DFT results

[DFT-PBEsol] TiSi2 (Fddd, #70), random substitution of titanium by magnesium, 11.9 defects per 100 lattice sites, i.e. 36% of the Ti sublattice: closest Mg···Mg contact = 3.07 Å, minimum interatomic distance r_min for Mg-Ti pairs = 3.08 Å, minimum interatomic distance r_min for Mg-Si pairs = 2.56 Å, closest Ti···Ti contact = 3.13 Å, minimum interatomic distance r_min for Ti-Si pairs = 2.49 Å, closest Si···Si contact = 2.44 Å